[DFT (r2SCAN)] ilmenite-type LiNbO3 in R-3, Co substituting for Li, 25% Co: M_tot per cell = 2 μ_B, highest spin magnetic moment among all atomic sites = 2.051 μ_B
[DFT (PBEsol)] calcium orthostannate in Pbam, #55, As substitutional on Sn (As_Sn), 1 of 4 replaced: ΔE_sub = 2.5 eV
[PET-MAD-S 1.6 (machine-learned potential)] ordered AgTe0.5S0.5 in Cmc21, #36: polycrystalline shear modulus in the Voigt-Reuss-Hill approximation = 10.60 GPa, E_VRH = 29.28 GPa, Poisson's ratio (Hill) = 0.382, speed of sound (longitudinal, polycrystalline) = 2.977 km/s, polycrystalline shear wave velocity = 1.302 km/s, θ_D from elastic constants = 149.8 K
[hybrid DFT (HSE06)] Ag1 Rh2 Zn3 in Cmmm, #65, neutral missing Ag atom (v_Ag), supercell size: 24 atoms: near-Fermi-level density of states (DOS, window half-width ≈ 0.4 eV) = 0.181 states/eV per atom
[DFT (r2SCAN)] Fe2 Mn1 Ni1 in P-6m2, #187 (remark: doubtful): formation energy from the elements = 0.1 eV/atom
[DFT (r2SCAN)] Y2Cu4GaAl3 in P-4m2, Ge substituting for Ga, 1 in 4: cell parameter a = 4.093 Å, cell parameter along the c axis = 10.14 Å, average nearest-neighbor distance at the 4-coordinate dopant site = 2.454 Å, relative variation of the volume per atom = -0.127 %
[hybrid DFT (HSE06)] Ga1 Sb3 Sn1 Zn1 in Imm2, #44, (010)-oriented surface, 8.9 Å thick layer: electron affinity χ = 4.4 eV
[DFT (PBEsol)] Ca1 Sn2, (10-10) surface slab, approximately 12 Å thick, with Ge on the outermost Sn sites (remark: doubtful): work function Φ = 4.3 eV
[BLYP] Au1 Fe1 Pd2 in P4/mmm, #123, (110)-oriented surface, 7.8 Å thick layer: work function Φ = 4.4 eV
[DFT (r2SCAN)] Nb2 Rh1 V1 in P42/mmc, #131: near-Fermi-level density of states (DOS, window half-width ≈ 0.4 eV) = 0.942 states/eV per atom
[hybrid DFT (HSE06)] Ca1 Pt2 Y1 in P4/mmm, #123, (110)-oriented surface, 12.2 Å thick layer (remark: doubtful: it includes the strain energy of another functional's geometry): surface energy per unit area = 1.0 J/m²
[hybrid DFT (HSE06)] Au1 Hf2 Rh2 in P4/mbm, #127, (100)-oriented surface, 11.0 Å thick layer: theoretical band-gap energy = 0.0 eV
[rVV10] S4 Sn1 Zr1 in Cm, #8, nanosheet, 1L: formation energy from the elements = -0.9 eV/atom
[DFT (r2SCAN)] In1 Mo1 O4 in Cmmm, #65, (010)-oriented surface, 10.2 Å thick layer: average nearest-neighbor distance = 1.987 Å, z_max − z_min of the slab's atomic positions = 9.141 Å, closest atom–atom distance = 1.885 Å
[DFT (PBEsol)] Cl4 Cs2 Mg1 in I4/mmm, #139, (001)-oriented surface, 8.4 Å thick layer: ionization potential = 5.8 eV
[MACE-MPA-0 (machine-learned potential)] Al4 Co2 Pt1 Ru1 in R-3m, #166, neutral Ru antisite on the Pt site (Ru_Pt), 32-atom cell, chemical potentials of the pure elements: ΔE_f = 0.4 eV